First-principles data

At the r²SCAN level, S substituting for Ru at the coincidence interface of RuAl(110) with O-terminated α-quartz SiO2(0001) (most stable site, one solute atom per 1.26 nm², matched at 10:6 surface cells, rotated by 0°, SiO2 strained by 1.1% and -1%) (remark: an idealized interface, with no sites tried inside the SiO2; the partner has distorted; may not be fully relaxed; the host has moments that may be an artifact; the interface was relaxed in a higher electronic state) shows a shortest S-Ru distance from the solute of 2.26 Å, a shortest S-Al distance from the solute of 2.45 Å, a shortest S-O distance from the solute of 2.79 Å, a Bader charge on the S solute atom of -1.00 e and a Voronoi atomic volume of segregated S of 16.5 Å³.